Within HSE06, the point defect Sr_In in indium aluminum arsenide (In3AlAs4) [P-43m, #215] (chemically ordered alloy) is found to have a Sr–As nearest-neighbour bond length for charge +1 of 2.91 Å, an off-center distance of the Sr dopant, charge state +1 of 0.82 Å, a Sr–As nearest-neighbour bond length for charge 0 of 2.89 Å and an off-center distance of the Sr dopant, charge state 0 of 0.51 Å.